First-principles data

crystal & space group & case & theory & result \\
\hline
Al1 Ga1 O2 Sc6 & Fmmm & -1.5% uniaxial strain along [010], other dimensions held & HSE06 hybrid DFT & near-Fermi-level density of states (DOS, window half-width ≈ 0.2 eV) 0.402 states/eV per atom; strain energy per atom 2.795 meV per atom; uniaxial stress (+ tensile, − compressive) -3.649 GPa \\
Co1 Pt7 & Fm$\bar{3}$m & no spin & DFT (PBEsol) & unit-cell edge length a 7.739 Å; ρ 20.42 g/cm3; nearest-neighbor distance averaged over all atoms 2.736 Å \\